DFT results

According to RPBE, interstitial O at the 104° (2 -3 5)/(-1 0 -1) asymmetric grain boundary in MnP-type NiSi (MLFF-screened site, rank 19 out of 156 counting from the most stable, areal solute concentration 0.79 atoms/nm²) (remark: not checked against measurements; may depend on the cell's size) has a segregation energy from its most stable site in bulk NiSi (negative if bound) of -1.15 eV.